r2SCAN+rVV10 run on Ba2PrInSe5 (barium praseodymium indium selenide) (space group No. 36) (remark: 4f levels left out) finished: calculated energy band gap = 1.45 eV